Computed values

We ran vdW-DF2 on SiH2I2 adsorbed on the clean Cu(100) surface (molecularly adsorbed at 0.99 per nm²) (remark: the same calculation in r2SCAN+rVV10 missed its lab check; at best metastable, as a reacted form is lower in r2SCAN+rVV10) and found that its adsorbate binding energy E_b (more negative = stronger binding) is -0.42 eV.
When SiMeCl3 adsorbed on bare monoclinic ZrO2(-111) (molecularly adsorbed at 0.75 per nm²) is calculated with RPBE-D3//r2SCAN+rVV10 (remark: not checked against measurements; at best metastable, as a reacted form is lower in r2SCAN+rVV10), the adsorbate binding energy E_b (more negative = stronger binding) is -0.92 eV.
We ran ωB97M-V//r2SCAN+rVV10 on SiH2(NEt2)2 adsorbed on bare hexagonal La2O3(0001) (coverage 0.62 per nm², intact) (remark: not checked against measurements) and found that its adsorbate binding energy E_b (more negative = stronger binding) is -2.05 eV.
When CF4 over fluorinated rutile TiO2(110) bearing F at 5.2 nm⁻² in terminal and 5.2 nm⁻² in bridging sites (molecularly adsorbed at 0.87 per nm²) is calculated with HSE06-D3//r2SCAN+rVV10 (remark: not checked against measurements; depends on the slab's thickness; the surface is metastable, as it has a lower form), the adsorbate binding energy E_b (more negative = stronger binding) is -0.16 eV.